Computed values

crystal & space group & case & functional & result \\
\hline
Hg2AgAlS4 & I-42m & - & GGA-PBEsol & average volume per atom 23.0 Å^3/atom \\
orthorhombic Fe$_6$InPb$_5$ & Imm2 & - & GGA-PBEsol & electronic density of states near the Fermi level (within about 0.4 eV) 0.786 states/eV per atom; DOS spin polarization near E$_F$ -24.29 %; arithmetic mean of the Voigt and Reuss shear moduli 46.67 GPa; isotropic Young's modulus in the Voigt–Reuss–Hill (VRH) scheme 118.9 GPa; frequency of the highest optical mode at Γ in the computed cell 241.1 cm⁻¹; maximum local spin moment 2.222 μ_B \\
CoPS & Pmn21 & +2% uniaxial strain along [100], other dimensions held & HSE & lowest zone-center optical phonon frequency (negative if imaginary) 202.2 cm⁻¹ \\
orthorhombic Rb$_2$TaNbO$_6$ & Amm2 & - & HSE & calculated E$_{gap}$ 3.47 eV \\